Simulation summary

## V4C2AsSe [P-6m2]
optB86b-vdW results
N(E) within ~0.2 eV of EF: 0.698 states/eV per atom